DFT results

Ca2Y3ScO8 (space group Cm) | HSE06 hybrid DFT | calculated VBM–CBM gap 4.64 eV
NbTa2Fe3 (space group #123) | r2SCAN meta-GGA | D(E) averaged from about 0.2 eV below to about 0.2 eV above EF 0.693 states/eV per atom | DOS spin polarization near EF 56.22 % | polycrystalline shear modulus in the Voigt-Reuss-Hill approximation 76.17 GPa | VRH Young's modulus 202.6 GPa | elastic stiffness constant C11 311.0 GPa | elastic stiffness constant C12 142.8 GPa
Ni5B2 (space group Cmmm), no spin | DFT-LDA | D(E) averaged from about 0.4 eV below to about 0.4 eV above EF 0.997 states/eV per atom
YAl2Ga6 (space group #191) | SevenNet-0 (machine-learned potential) | formation enthalpy -0.18 eV atom⁻¹
CrNi2In (space group #221) | MACE-MPA-0 (machine-learned potential) | average volume per atom 14.1 Å³ per atom
Sn3S (space group #25), +3% biaxial strain in the (001) plane | DFT (PBEsol) (remark: doubtful: the k-mesh, or the interpolation on it, may be too coarse) | D(E) averaged from about 0.2 eV below to about 0.2 eV above EF 0.434 states/eV per atom | mean Fermi velocity ⟨vF⟩ 6.948 10⁵ m/s
monoclinic arsenic tritelluride, +3% uniaxial strain along [001], other dimensions held | r2SCAN+D3(BJ) (remark: doubtful) | hole effective mass (harmonic mean over directions) 0.494 m0; vs measured: unstrained As2Te3 (C2/m): hole mass 0.5 m_e
Zr2MnIn (space group P4/mmm), at 7.5 GPa | AM05 | D(E) averaged from about 0.2 eV below to about 0.2 eV above EF 0.930 states/eV per atom | mean Fermi velocity ⟨vF⟩ 3.647 10⁵ m/s | DOS spin polarization near EF -3.57 % | largest on-site spin moment 2.922 μ_B
Ag2CdBr2I2 (space group P1) | HSE06 hybrid DFT | ΘD (elastic) 100.4 K
Ta4CdC2As (space group #187) | RPA@r2SCAN | formation enthalpy -0.53 eV atom⁻¹
AgZnTe2 (space group #122), +1.5% uniaxial strain along [110] | PET-OMat-S (machine-learned potential) | average volume per atom 30.7 Å³ per atom
Hf2Rh2GaAl (space group P-6m2) | optB88-vdW (remark: doubtful: it includes the strain energy of another functional's geometry) | formation enthalpy -0.74 eV atom⁻¹
MgSbAlTe4 (space group I-4) | r2SCAN meta-GGA | mass per unit volume 4.572 g/cm^3 | mean nearest-neighbour distance 2.719 Å | unit-cell parameter a 6.246 Å | unit cell dimension c 12.72 Å | ⟨dNN⟩ (Sb site, 4-fold coordination) 2.998 Å
TiSn4S10 (space group #164) | r2SCAN+rVV10 (remark: doubtful) | conduction-band effective mass 1.08 m0
TiTa3Si2C6 (space group #156) | DFT (PBEsol) | formation enthalpy 0.01 eV atom⁻¹
C24H18N6 (space group #2), at 1 GPa | DFT-LDA (remark: doubtful: the gap is so narrow that the bands may be crossed or inverted) | calculated minimum direct band gap 0.184 eV